Formula & Case & Functional & Remark & Result \\
\hline
SiH2Cl2 adsorbed on Si-terminated ZrSi2(021) (axes c < a < b) & - & rev-vdW-DF2 & this method missed its lab check & adsorption energy, with more negative values meaning stronger binding -0.47 eV; formation energy relative to HCl(g), SiH$_4$(g) and H$_2$(g) -2.06 eV \\
aniline adsorbed on bare monoclinic ZrO2(-111) & coverage 0.75 per nm², intact & r²SCAN+rVV10 & - & Q$_{Bader}$(adsorbate), net 0.07 e; vacuum level shift upon adsorption -0.64 eV \\
aluminium nitride (AlN) & vacancy-mediated germanium diffusion on the aluminum sublattice, path: the lowest for long-range travel within one plane, charge -2 & GGA-PBEsol & a rival form or path lies close; not checked against measurements & migration volume ΔV$_m$ = ∂E$_m$/∂P -1.7 Å3; strain derivative of the migration barrier for biaxial strain in the (001) plane (tensile positive) 91 meV/%; minimum strain derivative of the migration barrier over orientations, uniaxial stress along [100] (tensile strain positive) -22 meV/%; maximum strain derivative of the migration barrier over orientations, uniaxial stress along [100] (tensile strain positive) 139 meV/% \\
amorphous Si3N4 with 4.3 NH2 and 4.3 NH per nm² & inhibitor layer of butanethiol (bound by BuSH + NH2* → C4H9S* + NH3), 1.16 nm² cell & optB88-vdW//r²SCAN+rVV10 & r2SCAN+rVV10 missed its lab check on layers' densities and losses; one patch of a glass that a learned potential made; the slab has a lower form; this layer may not form & full-layer coverage, until sites run out or further molecules gain over 0.5 eV less than the first 3.4 molecules per nm² \\